Simulation summary

Compound & Space group & System & Theory & Remark & E_vac − E_CBM [eV] \\
\hline
ZrNH (110) surface & #216 & thickness t = 8.8 Å & GGA-PBEsol & - & 3.01 \\
CeYbSe3 (100) surface & #63 & thickness t = 4.0 Å & r²SCAN & 4f levels left out & 5.32 \\
Y2O2BrI & P4mm & sheet, 2 layers & rVV10 & - & 3.10 \\
WNbLiO6 (100) surface & #113 & thickness t = 4.7 Å & GGA-PBEsol & - & 4.11 \\